| crystal | symmetry | case | method | remark | result |
|---|---|---|---|---|---|
| Ba2Ag | P31m | neutral Ag vacancy (site 1 of 2), 27-atom cell, Ba-rich | PET-MAD-S 1.6 (machine-learned potential) | - | defect formation enthalpy ΔH_f 0.6 eV |
| AlZn2Y3Mg3(10-10) surface | P-62m | 19.7 Å film | r2SCAN+SOC | - | DOS within ~0.2 eV of E_F 0.706 states/eV per atom |
| Cu2AgAu2Pd2(001) surface | C2/m | 11.8 Å film | BEEF-vdW | - | E_vac − E_F 4.9 eV |
| AlGa4Sb5 | Cm | neutral V_Ga (site 2 of 4), 30-atom cell | PBE0 | doubtful: a hybrid seldom loses a moment, so this one has probably kept a false state from its start | computed HOMO-LUMO gap 0.000 eV; total spin moment m_s of the cell 0.000 Bohr magnetons; maximum spin magnetic moment on a single atom 0.000 Bohr magnetons |
| ZnCaPH | P6_3mc | - | BLYP | - | average electron effective mass 0.43 m_e |
| Sn2CaS5 | Pmmn | - | r2SCAN+rVV10 | - | volume per atom 27 A^3/atom |
| Sn2ZnSr(010) surface | P2_1/m | 11.3 Å film | DFT-PBEsol | doubtful: the reference from which the result counts may be unsound | surface energy γ 0.6 J m-2 |
| Mg7Sb | P-6m2 | Ag substituting for Mg (site 2 of 3), 1 in 42 | DFT (r2SCAN) | doubtful | ΔE_sub -0.2 eV |
| Y4SnC2Bi | P-6m2 | - | DFT-PBEsol | - | DOS within ~0.4 eV of E_F 0.349 states/eV per atom |
| NbSe2Br2 | C2/m | isolated sheet, 2 layers | DFT (LDA) | - | average electron effective mass 1.14 m_e |
| ReInBa2O6 | Fm-3m | - | MS-PBEl | - | DOS within ~0.4 eV of E_F 0.325 states/eV per atom; electron spin polarization in an energy window around E_F 98.70 %; maximum spin magnetic moment on a single atom 1.540 Bohr magnetons |
| U2Co2Al | P4/mbm | (100) surface, 3.5 Å film | DFT (LDA) | doubtful: it includes the strain energy of another functional's geometry | surface energy γ 2.3 J m-2 |
| Ni3Nb(0001) surface | R-3m | 6.4 Å film | DFT (r2SCAN) | - | mean nearest-neighbour distance 2.525 angstrom; distance between the top and bottom atomic planes of the slab 4.306 angstrom; minimum atomic pair distance r_min 2.519 angstrom |
| Ga2CaSr2Ge2(010) surface | Immm | 6.9 Å film | DFT-PBEsol | - | surface energy γ 0.9 J m-2 |
| PtRb2Br2I4 | I4/mmm | Cl_Br, 1 in 8 | SevenNet-0 (machine-learned potential) | - | ΔE_sub -0.3 eV |
| Ag2Ca4Sr | P2_1/m | neutral V_Sr, 28-atom cell | DFT (r2SCAN) | - | DOS within ~0.4 eV of E_F 0.803 states/eV per atom |
| Sn4S6SeTe | Cm | In_Sn (next to 5 S and 1 Te), 1 in 8 | hybrid DFT (HSE06) | doubtful: it includes the strain energy of another functional's geometry | ΔE_sub 0.4 eV |
| tetradymite-type Sb2SeTe2 | - | Cl_Te, 1 in 14 | optB86b-vdW | doubtful: it includes the strain energy of another functional's geometry | ΔE_sub -0.5 eV |
| Al5Ni2CoRu2 | P4/mmm | neutral Al_Ni, 40-atom cell | DFT (r2SCAN) | doubtful: the result may have an error that comes from the set-up or the analysis | mean radial shift ⟨Δr⟩ of the defect's first neighbours (negative if inward) 0.045 angstrom |
| AuZr8 | I4/mmm | - | HSEsol | - | DOS within ~0.2 eV of E_F 0.988 states/eV per atom |
| Sn3AlZn4Ba2 | P-4m2 | neutral Al_Zn (site 2 of 3), 30-atom cell | DFT (r2SCAN) | - | mean radial shift ⟨Δr⟩ of the defect's first neighbours (negative if inward) 0.019 angstrom; maximum change in position of a host atom 0.026 angstrom |
| CrSrF6(11-20) surface | R-3m | 10.7 Å film | DFT-PBEsol | - | surface energy γ 0.2 J m-2 |
| Ir2V3Nb2Zr | C2 | - | DFT-PBEsol | - | volume per atom 15 A^3/atom |
| BiPt9Hf2 | P4/mmm | neutral V_Hf, 24-atom cell, from the pure elements | DFT (r2SCAN) | - | defect formation enthalpy ΔH_f 4.7 eV |